Computed values

Task: estimate the Stillinger-Weber (force field) result for Cd2ZnHg5S2Te6 [Cm].
Answer: isotropic shear modulus μ (Hill approximation) 17.96 GPa, E_VRH 47.92 GPa, highest zone-center phonon frequency of the computed cell 387.2 cm-1, mixing enthalpy with respect to Pmm2 CdHg₃STe₃ and Pmm2 CdZn₃STe₃ 2.100 meV per atom, ν (Hill average) 0.334 and polycrystalline longitudinal sound velocity 3.160 km s⁻¹

Q: What does HSE06 hybrid DFT give for La4InGa3O12 [P-1]?
A: The Ga–neighbour distance averaged over the 6 closest atoms is 2.006 Å.

Task: estimate the PET-OMat-S (machine-learned potential) result for a neutral Ta_Nb center in tantalum niobium germanide (TaNbGe₄) [#12] (48-atom cell, μi = μi(pure element)).
Answer: formation energy E_f 0.29 eV

Task: estimate the HSE06 hybrid DFT result for a (001)-oriented surface of palladium indium antimonide (Pd₂InSb) [#14] (9.2 Å slab).
Answer: density of states N(E) averaged over approximately EF ± 0.2 eV 0.295 states/eV per atom